Simulation summary

1. germanium (100)-(2×1) with a single hydrogen on each dimer atom, etch step (*Ge)2GeBr2 + Br(g) → (*Ge)GeBr3 + *Ge• (Br• breaking the Ge-Ge back bond; once the site has reacted with 1 HBr), 1.28 nm^2 surface supercell: RPBE//r²SCAN+rVV10 (remark: not checked against measurements; the path was followed in a higher electronic state; without the halogen atom's spin-orbit coupling) E(product) − E(separated reactants) -1.07 eV
2. HfSi(210) surface step from HfBr2* + H* to HfBr* + HBr* (reaction on the Si-terminated slab, bulk cell b < c < a): r²SCAN+rVV10//rev-vdW-DF2 (remark: this method puts whole depositions too far uphill) ΔE of reaction with adsorbates at infinite separation 2.72 eV
3. CHCHCCHCH(ads) → CHCHCCHC(ads) + H(ads) on Al/Cu-terminated η2-CuAl(001) in the b < c < a axis setting: rev-vdW-DF2 (remark: not checked against measurements) ΔE of reaction with adsorbates at infinite separation 1.06 eV
4. reaction SiH3Cl* → SiH3* + Cl* on Si-terminated IrSi(011) (axes b < a < c) precovered with 8.9 Cl per nm², cell cross-section 1.57 nm^2: rev-vdW-DF2 (remark: not checked against measurements) ΔE of reaction with adsorbates at infinite separation -0.56 eV
5. the reaction CH3O* → HCHO* + H* on Al-terminated Ni2Al3(10-11): RPBE//rev-vdW-DF2 (remark: not checked against measurements) ΔE of reaction with adsorbates at infinite separation 0.21 eV
6. dissociation of adsorbed NH into adsorbed H and N on NH-covered Ir(211) (precoverage 9.1 nm⁻²), cell cross-section 1.09 nm^2: r²SCAN+rVV10//rev-vdW-DF2 (remark: not checked against measurements; the layer rearranges into a higher form than its reference, and a lower one may exist) ΔE of reaction with adsorbates at infinite separation 0.31 eV
7. AlN(0001) at 0.75 monolayer F coverage (per outermost Al atom), etch step *AlF + *N + HF(g) + HF(g) → *AlF-F + *N-H + HF(g) (HF splitting its H-F bond over AlF and N, with a second HF as the proton's relay), initial-state bond distances from one N at the site to Al: 1.91, 1.93, 1.94 and 1.95 Å, surface cell of 1.00 nm²: r²SCAN+rVV10 (remark: not checked against measurements; other bonds change too; the polar slab has an unscreened field) ΔE (separated reactants → separated products) -1.56 eV
8. reaction Ru(PhEt)(chd)* → Ru(PhEt)* + chd* on Ru(10-11), PhEt: ethylbenzene, chd: 1,3-cyclohexadiene: r²SCAN+rVV10//rev-vdW-DF2 (remark: this method puts whole depositions too far uphill; an adsorbed state has a lower form, perhaps behind a barrier) ΔE of reaction with adsorbates at infinite separation -3.22 eV
9. reaction Hf(CH3O)(MeCp)2(CH2)* → Hf(CH3O)(MeCp)2* + CH2* on Hf/N-terminated HfN(100): r²SCAN+rVV10//rev-vdW-DF2 (remark: this method puts whole depositions too far uphill) ΔE of reaction with adsorbates at infinite separation 0.35 eV
10. TiN(111) capped by a complete NH layer occupying the next N layer's sites, reaction N-H* + SiH2(NEt2)2 → N-SiH2(NEt2)* + HNEt2 (first ligand exchange), periodic surface cell, 0.93 nm²: RPBE//r²SCAN+rVV10 (remark: not checked against measurements; the by-product is still bonded) E_rxn with the gaseous product still adsorbed, relative to the separated reactants 1.97 eV, E_des of the gaseous product -0.96 eV
11. reaction Al(CH3)3* → Al(CH3)2* + CH3* on Al-terminated RuAl(100) precovered with 3.1 (Cp) per nm², cell cross-section 1.61 nm^2: r²SCAN+rVV10//rev-vdW-DF2 (remark: this method puts whole depositions too far uphill; an adsorbed state may be short-lived) ΔE of reaction with adsorbates at infinite separation 0.11 eV
12. the reaction AlH(CH3O)* → AlH* + CH3O* on Al-terminated D023-ZrAl3(110): r²SCAN+rVV10//rev-vdW-DF2 (remark: this method puts whole depositions too far uphill) ΔE of reaction with adsorbates at infinite separation 0.06 eV